Relaxed structures from a DFT study of one impact of a neutral 25 eV N atom on bare Si(100), with buckled dimers (p(2×2)); incident along the normal, on a line that passes 1.79 Å from Si at the top and 0.84 Å from Si 1.4 Å below the top

They can include metastable forms, forms that only their symmetry keeps from distorting, and reference structures, such as a clean host or a free molecule. Many lattices were held, and may come from another functional. Learned potentials proposed many of the starting structures, and made any amorphous part.

A slab after an impact (32 H, 1 N and 144 Si atoms, net moment 1 μB), relaxed in r2SCAN with the first 64 atoms held:
177
Lattice="10.8715 10.8715 0 -10.8715 10.8715 0 0 0 25.9" pbc="T T F"
H -1.903 3.509 2
H 3.515 3.532 2.007
H -0.791 4.62 2
H 4.622 4.638 2.007
H -4.622 6.233 2.007
H 0.791 6.251 2
H -3.515 7.339 2.007
H 1.903 7.362 2
H -7.338 8.945 2
H 3.533 8.945 2
H -1.92 8.968 2.007
H 8.951 8.968 2.007
H -6.227 10.056 2
H -0.814 10.074 2.007
H 4.644 10.056 2
H 10.057 10.074 2.007
H -10.057 11.669 2.007
H -4.644 11.687 2
H 0.814 11.669 2.007
H 6.227 11.687 2
H -8.951 12.775 2.007
H -3.533 12.798 2
H 1.92 12.775 2.007
H 7.338 12.798 2
H -1.903 14.381 2
H 3.515 14.404 2.007
H -0.791 15.492 2
H 4.621 15.51 2.007
H -4.622 17.105 2.007
H 0.791 17.123 2
H -3.515 18.211 2.007
H 1.903 18.234 2
Si 0 0 2.928
Si -2.718 2.718 2.928
Si 2.718 2.718 2.928
Si -5.436 5.436 2.928
Si 0 5.436 2.928
Si 5.436 5.436 2.928
Si -8.154 8.154 2.928
Si -2.718 8.154 2.928
Si 2.718 8.154 2.928
Si 8.154 8.154 2.928
Si -5.436 10.872 2.928
Si 0 10.872 2.928
Si 5.436 10.872 2.928
Si -2.718 13.589 2.928
Si 2.718 13.589 2.928
Si 0 16.307 2.928
Si -1.359 1.359 4.287
Si -4.077 4.077 4.287
Si 1.359 4.077 4.287
Si -6.795 6.795 4.287
Si -1.359 6.795 4.287
Si 4.077 6.795 4.287
Si -9.513 9.513 4.287
Si -4.077 9.513 4.287
Si 1.359 9.513 4.287
Si 6.795 9.513 4.287
Si -6.795 12.231 4.287
Si -1.359 12.231 4.287
Si 4.077 12.231 4.287
Si -4.077 14.948 4.287
Si 1.359 14.948 4.287
Si -1.359 17.666 4.287
Si 0.018 2.683 5.615
Si -2.744 5.448 5.631
Si 0.016 8.146 5.622
Si -5.483 8.185 5.617
Si -8.13 10.866 5.637
Si 2.717 10.856 5.623
Si 8.189 10.865 5.636
Si -5.429 13.595 5.632
Si 5.444 13.585 5.627
Si -2.742 16.336 5.647
Si 2.71 16.322 5.639
Si 0.003 19.02 5.643
Si 2.713 5.448 5.674
Si 5.43 8.149 5.671
Si -2.705 10.859 5.672
Si -0.005 13.579 5.667
Si -1.37 4.032 6.909
Si -4.193 6.789 6.939
Si 1.329 6.829 7.036
Si -1.329 9.449 7.006
Si -6.807 9.516 7.039
Si 4.021 9.493 7.006
Si 1.332 12.13 7
Si -9.441 12.245 6.981
Si -4.089 12.243 7.001
Si 6.829 12.244 6.959
Si 4.06 14.932 6.958
Si -6.741 14.977 7.003
Si -1.402 14.961 6.985
Si 1.352 17.675 7.014
Si -1.331 20.382 7.012
Si 6.83 6.846 7.07
Si 5.463 10.864 8.233
Si -2.737 2.77 8.35
Si -0.06 5.388 8.266
Si -2.764 8.071 8.252
Si -10.766 10.846 8.297
Si 2.714 13.532 8.256
Si -0.087 16.36 8.327
Si 0.024 10.76 8.438
Si -5.432 10.892 8.383
Si -8.084 13.616 8.352
Si -2.748 13.607 8.37
Si -5.403 16.336 8.405
Si 5.373 16.274 8.369
Si 2.695 19.026 8.413
Si 2.662 8.196 8.459
Si 8.182 8.243 8.473
Si -1.985 6.166 9.37
Si 4.536 12.635 9.362
Si -1.178 1.466 9.495
Si 1.19 14.784 9.458
Si 1.463 4.215 9.608
Si -3.967 9.523 9.615
Si -1.407 12.152 9.637
Si -3.762 4.5 9.68
Si -6.751 6.845 9.746
Si 4.137 6.898 9.717
Si 6.82 9.748 9.767
Si -6.782 12.241 9.793
Si -4.068 14.964 9.806
Si -1.331 17.716 9.838
Si 1.356 20.372 9.808
Si 1.339 9.478 10.013
Si 0.147 2.814 10.861
Si -5.195 8.107 10.94
Si -0.079 13.503 10.933
Si 8.342 11.206 10.961
Si 2.779 5.533 11.062
Si 5.46 8.312 11.08
Si -2.61 10.769 11.05
Si -8.117 10.831 11.161
Si -5.421 13.58 11.187
Si -2.749 16.384 11.175
N 3.23 17.078 11.191
Si 1.913 15.846 11.297
Si 0.038 19.042 11.273
Si -1.551 6.431 11.575
Si 4.738 12.066 11.562
Si 2.629 10.823 11.657
Si 0.102 8.164 11.8
Si -4.494 4.656 12.169
Si -1.121 4.14 12.323
Si -6.704 9.299 12.348
Si 9.449 9.659 12.309
Si 1.271 1.369 12.378
Si -3.691 6.937 12.408
Si -4.022 12.124 12.44
Si -1.296 14.978 12.368
Si 4.146 4.193 12.494
Si 6.698 6.888 12.492
Si 1.238 12.484 12.593
Si 8.368 12.979 12.61
Si 4.112 16.042 12.588
Si 1.463 6.515 12.846
Si 4.017 9.289 12.77
Si -1.38 9.728 12.82
Si 3.083 18.136 12.801
Si 6.075 13.184 13.118
Si 2.107 3.346 13.242
Si 5.9 10.597 13.19
Si 0.596 16.056 13.187
Si -4.716 10.039 13.285
Si -2.034 12.987 13.315
Si 7.57 8.867 13.401
Si 10.149 11.558 13.448
Si 2.409 14.524 13.361
Si 0.848 18.381 13.448
Si 3.57 7.13 13.537
Si 0.458 4.713 14.038
Si 5.278 5.676 13.972
Si -3.132 8.591 14.064
Si -0.434 11.559 14.057
